ordered Sn0.25Si0.5Ge0.25Se2 [C2] was studied in BEEF-vdW, where its energy relative to the composition-weighted average of SnGe3Se8 and SnSi3Se8 in their C2 forms equals -6.200 meV per atom.